When an O atom (bonded to 3 In at 2.01 to 2.09 Å) in amorphous In2O3 (defect-free, quenched sample 3) is calculated with HSE06 on r2SCAN geometries (remark: such values missed their lab check; a learned potential made the glass), the quadrupole coupling C_Q of ¹⁷O is 5.06 MHz.
When the vacancy–hydrogen complex (Vac_{Si}–Hᵢ) in quartz (silicon dioxide) (P3₂21) (charge 0, spin 1/2, about C1 symmetry, nucleus: Si with 4 O at 1.61 to 1.62 Å, 3.11 Å from the atom with the most spin) is calculated with HSE06 (remark: the isotropic part lacks core polarization), the isotropic ²⁹Si hyperfine coupling a is 0.13 MHz and the axial ²⁹Si hyperfine coupling b (A∥ = a + 2b) is -0.42 MHz.